r2SCAN+U gives orthorhombic Al2VO4 (space group Imma, orthorhombic) a net spin moment of 0.00 μB per atom. HSE06+D3 predicts that trigonal ZnAlNOF6 (space group P3, trigonal) has a net spin moment of 0.00 μB per atom. r2SCANh gives rhombohedral AlRe3O12 (space group R3, rhombohedral) a net spin moment of 0.00 μB per atom. r²SCAN predicts that cubic ScMgAg2 (space group Fm-3m, cubic) has a net spin moment of 0.00 μB per atom. r2SCAN+rVV10 predicts that rhombohedral InS (space group R3m, rhombohedral) has a net spin moment of 0.00 μB per atom. r2SCAN+rVV10 predicts that BiSbSe4 (space group Cm) has a net spin moment of 0.00 μB per atom. r2SCAN+rVV10 predicts that tetragonal ordered In0.25Al0.75As (space group I-42m, tetragonal) has a net spin moment of 0.00 μB per atom. r²SCAN gives orthorhombic FeW2O6 (space group Immm, orthorhombic) a net spin moment of 0.00 μB per atom. HSE06+D3 predicts that HgZnS2 (space group I-42d) has a net spin moment of 0.00 μB per atom. r²SCAN gives cubic Tb3Cu3Sb4 (space group I-43d, cubic) (remark: 4f moments left out) a net spin moment of 0.00 μB per atom. r²SCAN gives rhombohedral Ti5ReOs4 (space group R-3m, rhombohedral) a net spin moment of 0.00 μB per atom. r2SCAN+rVV10 predicts that tetragonal ordered Cd0.5Zn0.5SnSb2 (space group I-4, tetragonal) has a net spin moment of 0.00 μB per atom. r2SCAN+rVV10 gives monoclinic ZrSn2Se4 (space group C2/m, monoclinic) a net spin moment of 0.00 μB per atom. r²SCAN predicts that Li3Zn (space group Pm-3m) has a net spin moment of 0.00 μB per atom. r²SCAN predicts that tetragonal Cu3VO4 (space group I-42m, tetragonal) has a net spin moment of 0.00 μB per atom. r²SCAN gives orthorhombic BaSrGe (space group Pnma, orthorhombic) a net spin moment of 0.00 μB per atom. r²SCAN gives YMg2 (space group Fd-3m) a net spin moment of 0.00 μB per atom. r²SCAN predicts that tetragonal V5MoGe2 (space group P-4m2, tetragonal) has a net spin moment of 0.00 μB per atom. HSE06 gives tetragonal ZnPtO2 (space group P-4m2, tetragonal) a net spin moment of 0.00 μB per atom. r²SCAN gives tetragonal MgSiAs2 (space group P-42c, tetragonal) a net spin moment of 0.00 μB per atom. HSE06 predicts that cubic Cu2S (space group Pn-3m, cubic) has a net spin moment of 0.00 μB per atom. r²SCAN predicts that Na5Tb4Si4O16F (space group I-4) (remark: 4f moments left out) has a net spin moment of 0.00 μB per atom. r²SCAN predicts that trigonal Fe3Ga2Te3 (space group P-3m1, trigonal) (remark: the magnetic order is undecided) has a net spin moment of 0.92 μB per atom. r2SCANh predicts that rhombohedral ordered GeSe0.5S0.5 (space group R3m, rhombohedral) has a net spin moment of 0.00 μB per atom.